Calculations on C12H26S2 in No. 2 with r2SCAN+rVV10 yield an elastic constant (C24) of 6.8 GPa, an elastic constant (C25) of -5.1 GPa, an elastic constant (C26) of -3.0 GPa, an elastic constant (C34) of 15.5 GPa, an elastic constant (C35) of -11.8 GPa and an elastic constant (C36) of -7.4 GPa.
Calculations on Fe2CoGaC in C2/m with r2SCAN yield a magnetic moment of 0.00 μB/atom.
Calculations on Mg2Ir2Ga in No. 127 with r2SCAN yield a volume of 16.8 Å³/atom.
Calculations on UAu2Si2 in P4/nmm with r2SCAN yield a mean Bader charge (U) of 1.66 e, a mean Bader charge (Au) of -1.28 e and a mean Bader charge (Si) of 0.45 e.
Calculations on KCuF6 in No. 12 with r2SCAN shifted to the HSE06 gap yield a theoretical onset above band gap of 0.26 eV, an onset of direct absorption at 10 per μm of 2.96 eV, a direct absorption at 589 nm of 0.00 per μm and an efficiency of an ideal solar cell 0.5 μm thick by direct absorption of 7.7 %.
Calculations on Sr2Pb2Cu3CmO8 in No. 10 with HSE06 yield a theoretical band gap of 2.15 eV.
Calculations on ScIrGaAl4 in No. 123 with r2SCAN yield a unscreened plasma energy of free electrons of 4.58 eV, a least unscreened plasma energy over polarisations of 3.48 eV, a lowest plasmon of 16.62 eV, a sunlight absorbed by an opaque piece of 46 %, a daylight through a 10 nm film of 24 % and a width of hyperbolic range of 0.00 eV.
With r2SCAN+rVV10, we obtain for CaLaN in No. 156 a states at the Fermi level of 0.65 per eV per atom.
Calculations on MoO2Cl2·H2O in Pmn21 with r2SCAN+rVV10 yield an electron effective mass of 3.50 m_e.
Calculations on Nb7Se12 in No. 12 with r2SCAN+rVV10 yield an elastic constant (C44) of 12.4 GPa, an elastic constant (C55) of 12.1 GPa, an elastic constant (C66) of 59.2 GPa, an elastic constant (C15) of 0.2 GPa, an elastic constant (C25) of -0.5 GPa and an elastic constant (C35) of 0.6 GPa.
Calculations on ScPd6As in No. 123 with r2SCAN yield an interband ε2 (0.5 eV) of 46, an interband ε2 (0.75 eV) of 42, an interband ε2 (1 eV) of 41, an interband ε2 (1.25 eV) of 27, an interband ε2 (1.5 eV) of 25 and an interband ε2 (2 eV) of 29.
Calculations on Na2BiPuO6 in R3 with r2SCAN yield a sizes of spin moments (with spin-orbit coupling, Pu) of 1.15 μB.
With r2SCAN, we obtain for K2N2SO5 in No. 62 a formation energy of -1.17 eV/atom.
Calculations on NiIrZn in No. 12 with r2SCAN yield a states at the Fermi level per eV per atom of its element (Ni 3d) of 0.80, a states at the Fermi level per eV per atom of its element (Ir 5d) of 0.70 and a states at the Fermi level per eV per atom of its element (Zn 3d) of 0.015.
With r2SCAN+U+rVV10, we obtain for MnGa2I2Br6 in No. 12 a largest spin moment within a sphere of 4.55 μB.
With r2SCAN, we obtain for NbV2In in No. 123 a shear modulus of 71.5 GPa, a Young's modulus of 177 GPa, a Poisson ratio of 0.24, a density of 7.46 g/cm³, a hydrostatic bulk modulus of 113 GPa and a universal anisotropy index of 0.22.